Calculated properties

## In4ZrTe4 (P-1)
PBEsol results
remark: without LO-TO splitting
highest optical phonon frequency at Γ: 171 1/cm